| Formula | Space group | Case | Functional | Average DOS within approximately ±0.4 eV of the Fermi level [states/eV per atom] |
|---|---|---|---|---|
| WPd2 | I4/mmm, No. 139 | - | r2SCAN-L | 0.683 |
| Ta3Fe | Pm-3n, No. 223 | W-on-Ta substitution (W_Ta), 1 of 24 replaced | GGA-PBEsol | 0.729 |